Simulation summary

With HSE06, we obtain for a Ba₄Hf₃O₁₀(105) slab (space group I4/mmm) (terminated by a half layer of Ba₂O over O, from the bulk band edges) an IP of 5.00 eV.

Calculations on an apatite-type Sr₅V₃O₁₂F(0001) slab (terminated by a half layer of Sr over 3 O, from the bulk band edges) with r²SCAN yield an IP of 6.15 eV.

With HSE06, we obtain for the (100) surface of MgAl2S4 (space group Pnma) (ending in Mg over 2 S, from the bulk band edges) an IP of 7.33 eV.

Calculations on a SrAs₂O₆(101̄0) slab (space group P6₃/mcm) (terminated by 2 O over As, from the bulk band edges) with r²SCAN yield an IP of 9.10 eV.

With r²SCAN, we obtain for a CdZnGe₂P₄(001) slab (space group I4̄) (terminated by a half layer of P over CdGe, from the bulk band edges) an IP of 5.53 eV.

Calculations on a LaSb₃O₉(001) slab (space group Cmcm) (terminated by a half layer of LaO over O, from the bulk band edges) with HSE06 yield an IP of 6.22 eV.

With r²SCAN, we obtain for an Y₃SbO₇(110) slab (space group Cmcm) (terminated by a half layer of O over 3 O, from the bulk band edges) an IP of 7.07 eV.

With HSE06, we obtain for the (210) surface of Y3NbO7 (space group P-1) (ending in 2 O over O, O, 2 O and O, from the bulk band edges) an IP of 7.25 eV.

Calculations on a LuAlO₃(130) slab (space group Imma) (terminated by a half layer of LuO over O, from the bulk band edges) with r²SCAN yield an IP of 6.17 eV.

Calculations on a LiWSbO₆(010) slab (space group Pbcn) (terminated by 2 O over Li, from the bulk band edges) with HSE06 yield an IP of 9.14 eV.

With r²SCAN, we obtain for a Cu₂SiSe₃(010) slab (space group Cc) (terminated by CuSiSe₂ over CuSe, from the bulk band edges) an IP of 5.01 eV.

Calculations on an AlPSe₃S(021) slab (space group P1) (terminated by SeS over AlP, from the bulk band edges) with r²SCAN+rVV10 yield an IP of 6.80 eV.